Simulation summary

compound; space group; functional; mean distance from the Sc site to its first shell of neighbours [Å]
Sc3AlO6; Cm; DFT (PBE); 2.090
ScGaAl2O6; Pm; DFT (PBEsol); 2.037
Sc4SeTe5; Cm; rVV10; 2.916
Sc2GaAlS5O; Cm; DFT (PBEsol); 2.479